First-principles data

Compound & Symmetry & Case & Theory & Remark & Formation enthalpy [eV] \\
\hline
Co2AlPb2 & P-3m1 & neutral Al vacancy, 30-atom cell, from the pure elements & PET-OMat-S (machine-learned potential) & doubtful: it relaxed to a cell whose proportions differ from the given one's by over 8% & 1.83 \\